DFT results

Compound  Symmetry  System  Functional  Result  measured
Cs2BaClI3  Immm, orthorhombic  -  PET-OMat-S (machine-learned potential)  volume 58.2 Å³ per atom  -
Fe3CoMn2  C2/m, monoclinic  -  SevenNet-0 (machine-learned potential)  formation energy -0.01 eV per atom  -
Ir4Pd5  I4/mmm  -  PET-OMat-S (machine-learned potential)  formation energy 0.20 eV per atom  -
FeAu  R-3m, rhombohedral  FM state  WC  formation energy 0.28 eV per atom  -
AuI  Cmcm, orthorhombic  -  PET-OMat-S+D3(BJ) (machine-learned potential)  formation energy -0.16 eV per atom  AuI (P42/ncm): formation enthalpy = 0.0043 eV/atom (298 K)
Sc2Ni4AlSi3  P-4m2, tetragonal  [110], [001] shear strain component = +3.38%  MS-PBEl  density of states within about 0.2 eV of the Fermi level 0.552 states/eV per atom  -
Mg4Pb3S6Se  R3m  -  HSE06  computed smallest direct gap 1.861 eV  -
Mg2NiO3  P-3m1, trigonal  -  GW (G₀W₀@HSE06)  computed band gap 6.11 eV  -